{"formula": "GaZr2N", "sg": "R3m", "xc": "DFT (LDA)", "remark": "doubtful: it includes the strain energy of another functional's geometry", "heat of formation [eV per atom]": -1.38}
{"formula": "CdSnTe2", "sg": "P3m1", "xc": "DFT (LDA)", "heat of formation [eV per atom]": -0.12}
{"formula": "HgPbSnO2Cl2", "sg": "Cm", "xc": "DFT (r2SCAN)", "heat of formation [eV per atom]": -1.11}
{"formula": "Ru2Ni2Sr2Si3Ge", "sg": "C2", "xc": "DFT (r2SCAN)", "heat of formation [eV per atom]": -0.63}
{"formula": "BaB2SiSe6", "sg": "P1", "xc": "DFT (r2SCAN)", "heat of formation [eV per atom]": -0.77}
{"formula": "CuRuHf2", "sg": "Fm-3m", "xc": "optB88-vdW", "heat of formation [eV per atom]": -0.45}
{"formula": "WZrSe3Te", "sg": "P3m1", "xc": "rVV10", "heat of formation [eV per atom]": -0.62}
{"formula": "Mg2Cd4SeTe5", "sg": "P3m1", "xc": "r2SCAN+rVV10+SOC", "remark": "doubtful: it includes the strain energy of another functional's geometry", "heat of formation [eV per atom]": -0.71}
{"formula": "NbTl2FrSe4", "sg": "I-42m", "xc": "mBEEF", "heat of formation [eV per atom]": -0.84}
{"formula": "PtRuW2", "sg": "P4/mmm", "xc": "DFT (PBEsol)", "heat of formation [eV per atom]": -0.18}
{"formula": "TlNO3", "sg": "R3m", "xc": "hybrid DFT (HSE06)", "heat of formation [eV per atom]": -0.55, "observed": "TlNO3 (Pnma): formation enthalpy -243.93 kJ/mol (298 K)"}
{"formula": "Ag4PdSr", "sg": "F-43m", "xc": "DFT (r2SCAN)", "heat of formation [eV per atom]": -0.18}
{"formula": "Mg4Zn2In", "sg": "R-3m", "xc": "hybrid DFT (HSE06)", "remark": "doubtful: it includes the strain energy of another functional's geometry", "heat of formation [eV per atom]": 0.00}
{"formula": "CaCuAl", "sg": "I4/mmm", "xc": "SCAN", "remark": "doubtful: it includes the strain energy of another functional's geometry", "heat of formation [eV per atom]": -0.30}
{"formula": "Rh2TaMg", "sg": "P4/mmm", "xc": "OFR2", "heat of formation [eV per atom]": -0.53}
{"formula": "CaSrNBr", "sg": "P6_3mc", "xc": "DFT (r2SCAN)", "heat of formation [eV per atom]": -1.61}